Computed values

Within r2SCAN+rVV10//rev-vdW-DF2, Ir(CH2CHCH2)3* dissociation into Ir(CH2CHCH2)2* and CH2CHCH2* on H-precovered Ir(211) (5.5 H/nm²) (surface cell area 1.82 nm²) (remark: the same calculation in rev-vdW-DF2 missed its lab check on clean surfaces' barriers; any barrier to entering the layer is left out) is found to have an energy of the activated complex relative to the reactant in the gas phase of -4.09 eV.
the reaction SiH2Br2* → SiH2Br* + Br* on Si-terminated ZrSi2(021) (axes c < a < b) was studied in RPBE//rev-vdW-DF2 (remark: the saddle is mainly another motion than the bond's breaking), where its energy of the activated complex relative to the reactant in the gas phase equals 0.55 eV.
the reaction SiH3N(CH3)2* → N(CH3)2* + SiH3* on Si-terminated tetragonal WSi2(112) precovered with 18.5 W per nm² (surface cell area 1.24 nm²) was studied in rev-vdW-DF2 (remark: this method missed its lab check on clean surfaces' barriers; the barrier may be too high, as the path starts above the reactants' lowest state; the layer is metastable; further bonds break past the saddle), where its energy of the activated complex relative to the reactant in the gas phase equals -2.98 eV.
the reaction SiH3N(CH3)2* → N(CH3)2* + SiH3* on Ru/Si-terminated CsCl-type RuSi(110) precovered with 4.1 N(CH3)2 per nm² (0.97 nm² cell) was studied in r2SCAN+rVV10//rev-vdW-DF2 (remark: the same calculation in rev-vdW-DF2 missed its lab check on clean surfaces' barriers; the saddle has no imaginary mode on a rigid slab; the surface itself rearranges; the layer rearranges into a higher form than its reference, and a lower one may exist; further bonds break past the saddle), where its energy of the activated complex relative to the reactant in the gas phase equals 0.68 eV and its transition-state destabilization relative to the clean surface, both energies referenced to the gas (positive = less stable) equals 1.85 eV.
the reaction HI* → H* + I* on Mo(110) precovered with 2.3 (Cp) per nm² (surface cell area 1.75 nm²) was studied in optB88-vdW//rev-vdW-DF2 (remark: the same calculation in rev-vdW-DF2 missed its lab check on clean surfaces' barriers; any barrier to entering the layer is left out; the saddle is mainly another motion than the bond's breaking), where its energy of the activated complex relative to the reactant in the gas phase equals -0.87 eV.
the reaction Ru(CH2CHCHCH2)(PhEt)* → Ru(cyclo[C(CH2CH2)CHCHCHCHCH])(CH2CHCHCH2)* + H* on Ru(10-15) precovered with 5.9 NH per nm² (1.69 nm² cell, PhEt: ethylbenzene) was studied in rev-vdW-DF2 (remark: this method missed its lab check on clean surfaces' barriers; the barrier may be far too high, as the path may not begin at the reactant's lowest pose; the layer rearranges into a higher form than its reference, and a lower one may exist; the search may have missed a lower arrangement of the layer), where its energy of the activated complex relative to the reactant in the gas phase equals -1.89 eV.
the reaction Rh(EtCp)(chd)* → Rh(EtCp)* + chd* on Rh(211) precovered with 7.9 NH per nm² (1.78 nm² cell, chd: 1,3-cyclohexadiene) was studied in r2SCAN+rVV10//rev-vdW-DF2 (remark: the same calculation in rev-vdW-DF2 missed its lab check on clean surfaces' barriers; any barrier to entering the layer is left out; the slab's lower magnetic state isn't used), where its energy of the activated complex relative to the reactant in the gas phase equals -0.64 eV.
the reaction AlH3(N(CH3)3)* → AlH2(N(CH3)3)* + H* on Al-terminated Al3Ti(110) precovered with 7.1 CH3 per nm² (surface cell area 1.4 nm²) was studied in rev-vdW-DF2 (remark: this method missed its lab check on clean surfaces' barriers; the layer has a lower arrangement that the search missed; the layer rearranges into a higher form than its reference, and a lower one may exist; the search may have missed a lower arrangement of the layer; the layer is metastable), where its energy of the activated complex relative to the reactant in the gas phase equals -0.60 eV and its transition-state destabilization relative to the clean surface, both energies referenced to the gas (positive = less stable) equals 0.80 eV.
the SiH3N(CH3)2* → SiH2N(CH3)2* + H* elementary reaction on Si-terminated MnP-type RhSi ((011) facet, axes b < a < c) with an F precoverage of 10.1 per nm² (surface cell area 1.58 nm²) was studied in RPBE//rev-vdW-DF2 (remark: the layer has a lower arrangement that the search missed; the surface itself rearranges; counts from the reactant's rearranged layer; may include a further rebuilding of the surface; any barrier to entering the layer is left out), where its energy of the activated complex relative to the reactant in the gas phase equals 0.35 eV.
Within rev-vdW-DF2, the reaction AlH3(N(CH3)3)* → AlH3* + N(CH3)3* on Al-terminated RuAl(100) precovered with 2.5 (EtCp) per nm² (surface cell area 1.61 nm²) (remark: this method missed its lab check on clean surfaces' barriers; the barrier may be too high, as the path starts above the reactants' lowest state; the layer rearranges into a higher form than its reference, and a lower one may exist; the search may have missed a lower arrangement of the layer; any barrier to entering the layer is left out; only an estimate, as no saddle converged) is found to have an energy of the activated complex relative to the reactant in the gas phase of -0.86 eV.
Within r2SCAN+rVV10//rev-vdW-DF2, the reaction HI* → H* + I* on Si-terminated NbSi2(10-12) precovered with 7.8 F per nm² (surface cell area 1.53 nm²) (remark: the same calculation in rev-vdW-DF2 missed its lab check on clean surfaces' barriers; the layer has a lower arrangement that the search missed; the barrier may be too high, as the path starts above the reactants' lowest state; the surface itself rearranges; counts from the reactant's rearranged layer; the top may be too high, as its layer is in a higher form than the reactant's; any barrier to entering the layer is left out) is found to have an energy of the activated complex relative to the reactant in the gas phase of 0.32 eV.
Within optB88-vdW//rev-vdW-DF2, the reaction Co(tmeda)Cl2* → CoCl2* + tmeda* on Si-terminated CoSi2(111) precovered with 16.1 Si per nm² (1.49 nm² cell, tmeda: tetramethylethylenediamine) (remark: the same calculation in rev-vdW-DF2 missed its lab check on clean surfaces' barriers; only an estimate, as no saddle converged; a reactant or product has no intact minimum) is found to have an energy of the activated complex relative to the reactant in the gas phase of -1.53 eV.
Within optB88-vdW//rev-vdW-DF2, the reaction TaI5* → TaI4* + I* on Si-terminated TaSi2(10-12) precovered with 6.5 I per nm² (1.53 nm² cell) (remark: the same calculation in rev-vdW-DF2 missed its lab check on clean surfaces' barriers; the surface itself rearranges; the search may have missed a lower arrangement of the layer; the barrier may be too low, as DFT didn't follow the whole path) is found to have an energy of the activated complex relative to the reactant in the gas phase of 0.27 eV.
the reaction Al(N(CH3)2)2(Cp)* → Al(N(CH3)2)2* + (Cp)* on Al/Cu-terminated η2-CuAl(001) (axes b < c < a) was studied in r2SCAN+rVV10//rev-vdW-DF2 (remark: the same calculation in rev-vdW-DF2 missed its lab check; the barrier may be too low, as DFT didn't follow the whole path), where its energy of the activated complex relative to the reactant in the gas phase equals -2.57 eV.
Within optB88-vdW//rev-vdW-DF2, the elementary step SiHCl3* → SiCl3* + H* on tetragonal MoSi2(112) (Si termination) with CO pre-adsorbed at 8.1 per nm² (surface cell area 1.24 nm²) (remark: the same calculation in rev-vdW-DF2 missed its lab check on clean surfaces' barriers; the layer has a lower arrangement that the search missed; the surface itself rearranges; counts from the reactant's rearranged layer; the top may be too high, as its layer is in a higher form than the reactant's; may include a further rebuilding of the surface; any barrier to entering the layer is left out; only an estimate, as no saddle converged) is found to have an energy of the activated complex relative to the reactant in the gas phase of 0.18 eV.
the transfer of one hydrogen atom from AlH(CH3)2* to the surface, leaving Al(CH3)2*, on Br-modified Al3Sc(111) (Al/Sc-terminated, 8.6 preadsorbed Br/nm²) (surface cell area 1.16 nm²) was studied in r2SCAN+rVV10//rev-vdW-DF2 (remark: the same calculation in rev-vdW-DF2 missed its lab check on clean surfaces' barriers; the saddle has no imaginary mode on a rigid slab; any barrier to entering the layer is left out), where its energy of the activated complex relative to the reactant in the gas phase equals -0.93 eV.